Simulation summary

When half-Heusler ThPtSn (element: Pt) is calculated with r²SCAN+rVV10, harmonic, the one-dimensional root-mean-square displacement of platinum at 298 K from r2SCAN is 0.087 Å.